{"formula": "amorphous Ga-Zn mixed oxide with a molar Ga-to-Zn ratio of 1:1", "case": "Ga atom (neighbours O at 1.81, 1.84, 1.84 and 1.85 Å; nearest metal Ga at 2.97 Å; 3.82 Å from the defect) at an O vacancy (charge +1; the missing O was bonded to 2 Ga and 1 Zn; nearest metals Ga at 1.8 Å, Ga at 1.9 Å, Zn at 2.6 Å, Ga at 3.5 Å and Ga at 3.8 Å)", "xc": "r2SCAN meta-GGA", "remark": "not checked against measurements; a learned potential made the glass; this method's Ga and In couplings were 30 to 70% too small in two measured radicals; the isotropic part lacks core polarization; this form is never the stable one in HSE06", "⁶⁹Ga isotropic hyperfine coupling constant [MHz]": -16.0, "⁶⁹Ga hyperfine tensor principal component with the smallest absolute value [MHz]": -15.4, "⁶⁹Ga HFC tensor principal value of intermediate magnitude [MHz]": -16.0, "⁶⁹Ga hyperfine tensor eigenvalue of greatest magnitude [MHz]": -16.6}
{"formula": "amorphous In-Ga mixed oxide with a molar In-to-Ga ratio of 1:2", "case": "Ga atom (neighbours O at 1.79, 1.84 and 1.91 Å; nearest metal Ga at 2.85 Å; 1.88 Å from the defect) with the most spin in its sphere at an O vacancy (charge +1; the missing O was bonded to 2 Ga; nearest metals Ga at 1.7 Å, Ga at 1.9 Å, Ga at 2.6 Å, In at 3.3 Å and In at 3.6 Å)", "xc": "HSE06 on r2SCAN geometries", "remark": "not checked against measurements; a learned potential made the glass; this method's Ga and In couplings were 30 to 70% too small in two measured radicals; the isotropic part lacks core polarization; this form is never the stable one in HSE06", "⁶⁹Ga isotropic hyperfine coupling constant [MHz]": 1169, "⁶⁹Ga hyperfine tensor principal component with the smallest absolute value [MHz]": 1104, "⁶⁹Ga HFC tensor principal value of intermediate magnitude [MHz]": 1106, "⁶⁹Ga hyperfine tensor eigenvalue of greatest magnitude [MHz]": 1298}
{"formula": "amorphous Ga2O3", "case": "Ga atom (neighbours O at 1.86, 1.87, 1.88 and 1.92 Å; nearest metal Ga at 2.87 Å; 2.36 Å from the defect) at an O vacancy holding two H (charge +1; as one H on metal and a hydroxyl; the missing O was bonded to 3 Ga; nearest metals Ga at 2.0 Å, Ga at 2.2 Å, Ga at 2.6 Å, Ga at 2.7 Å and Ga at 2.9 Å)", "xc": "LAK on r2SCAN geometries", "remark": "not checked against measurements; a learned potential made the glass; the isotropic part lacks core polarization; this form is never the stable one in HSE06", "⁶⁹Ga isotropic hyperfine coupling constant [MHz]": 180, "⁶⁹Ga hyperfine tensor principal component with the smallest absolute value [MHz]": 168, "⁶⁹Ga HFC tensor principal value of intermediate magnitude [MHz]": 172, "⁶⁹Ga hyperfine tensor eigenvalue of greatest magnitude [MHz]": 201}
{"formula": "amorphous Ga-Zn mixed oxide with a molar Ga-to-Zn ratio of 5:1", "case": "Ga atom (neighbours O at 1.78, 1.80 and 1.83 Å; nearest metal Ga at 2.77 Å; 1.9 Å from the defect) with the most spin in its sphere at an O vacancy (charge +1; the missing O was bonded to 2 Ga and 1 Zn; nearest metals Ga at 1.9 Å, Ga at 1.9 Å, Zn at 2.6 Å, Ga at 3.1 Å and Ga at 3.3 Å)", "xc": "LAK on r2SCAN geometries", "remark": "not checked against measurements; a learned potential made the glass; the isotropic part lacks core polarization; this form is never the stable one in HSE06", "⁶⁹Ga isotropic hyperfine coupling constant [MHz]": 661, "⁶⁹Ga hyperfine tensor principal component with the smallest absolute value [MHz]": 596, "⁶⁹Ga HFC tensor principal value of intermediate magnitude [MHz]": 599, "⁶⁹Ga hyperfine tensor eigenvalue of greatest magnitude [MHz]": 789}
{"formula": "amorphous In-Ga mixed oxide with a molar In-to-Ga ratio of 1:5", "case": "Ga atom (neighbours O at 1.78, 1.81 and 1.84 Å; nearest metal Ga at 2.82 Å; 1.47 Å from the defect) at an O vacancy (charge +1; the missing O was bonded to 1 In and 2 Ga; nearest metals Ga at 1.5 Å, Ga at 2.0 Å, In at 2.5 Å, Ga at 3.3 Å and Ga at 3.6 Å)", "xc": "LAK on r2SCAN geometries", "remark": "not checked against measurements; a learned potential made the glass; the isotropic part lacks core polarization; this form is never the stable one in HSE06", "⁶⁹Ga isotropic hyperfine coupling constant [MHz]": 534, "⁶⁹Ga hyperfine tensor principal component with the smallest absolute value [MHz]": 479, "⁶⁹Ga HFC tensor principal value of intermediate magnitude [MHz]": 483, "⁶⁹Ga hyperfine tensor eigenvalue of greatest magnitude [MHz]": 642}
{"formula": "amorphous Ga-Zn mixed oxide with a molar Ga-to-Zn ratio of 1:5", "case": "Ga atom (neighbours O at 1.84, 1.84 and 1.85 Å; H at 1.73 Å; nearest metal Zn at 2.78 Å; 1.73 Å from the defect) at an O vacancy holding one H (charge 0; as H on metal; the missing O was bonded to 2 Ga and 1 Zn; nearest metals Ga at 1.9 Å, Ga at 2.0 Å, Ga at 2.5 Å, Zn at 2.5 Å and Zn at 3.1 Å)", "xc": "HSE06 on r2SCAN geometries", "remark": "not checked against measurements; a learned potential made the glass; this method's Ga and In couplings were 30 to 70% too small in two measured radicals; the isotropic part lacks core polarization; this form is never the stable one in HSE06", "⁶⁹Ga isotropic hyperfine coupling constant [MHz]": 35.6, "⁶⁹Ga hyperfine tensor principal component with the smallest absolute value [MHz]": 32.4, "⁶⁹Ga HFC tensor principal value of intermediate magnitude [MHz]": 33.2, "⁶⁹Ga hyperfine tensor eigenvalue of greatest magnitude [MHz]": 41.3}
{"formula": "amorphous mixed oxide of indium, gallium and zinc in the atomic proportions 3:2:1", "case": "Ga atom (neighbours O at 1.82, 1.87, 1.88 and 1.90 Å; nearest metal Zn at 2.99 Å; 2.31 Å from the defect) at an O vacancy (charge +1; the missing O was bonded to 2 In and 2 Ga; nearest metals In at 2.1 Å, Ga at 2.3 Å, In at 2.3 Å, Ga at 2.4 Å and In at 3.0 Å)", "xc": "LAK on r2SCAN geometries", "remark": "not checked against measurements; a learned potential made the glass; it may ionize in a larger cell; the isotropic part lacks core polarization; this form is never the stable one in HSE06", "⁶⁹Ga isotropic hyperfine coupling constant [MHz]": 84.0, "⁶⁹Ga hyperfine tensor principal component with the smallest absolute value [MHz]": 80.0, "⁶⁹Ga HFC tensor principal value of intermediate magnitude [MHz]": 81.0, "⁶⁹Ga hyperfine tensor eigenvalue of greatest magnitude [MHz]": 92.0}
{"formula": "amorphous mixed oxide of indium, gallium and zinc in the atomic proportions 2:3:1", "case": "Ga atom (neighbours O at 1.82, 1.86, 1.86 and 1.86 Å; nearest metal In at 3.04 Å; 4.83 Å from the defect) at an O vacancy (charge +1; the missing O was bonded to 1 In, 2 Ga and 1 Zn; nearest metals Ga at 1.8 Å, Ga at 2.3 Å, In at 2.3 Å, Zn at 2.8 Å and Ga at 3.4 Å)", "xc": "LAK on r2SCAN geometries", "remark": "not checked against measurements; a learned potential made the glass; the isotropic part lacks core polarization; this form is never the stable one in HSE06", "⁶⁹Ga isotropic hyperfine coupling constant [MHz]": 43.8, "⁶⁹Ga hyperfine tensor principal component with the smallest absolute value [MHz]": 41.2, "⁶⁹Ga HFC tensor principal value of intermediate magnitude [MHz]": 41.6, "⁶⁹Ga hyperfine tensor eigenvalue of greatest magnitude [MHz]": 48.6}